Simulation summary

hexagonal Y₃Ni₂MnAl₃ (P6̄2m) (-0.75% biaxial strain parallel to (0001)) was studied in DFT-PBEsol, where its density of states within about 0.2 eV of the Fermi energy equals 0.734 states/eV per atom, its degree of spin polarisation around E_F equals 12.77 %, its largest single-site spin moment (m_max) equals 2.572 μB, its strain energy equals 0.666 meV per atom and its direction-averaged in-plane stress σ_ip (positive for tension) equals -0.826 GPa.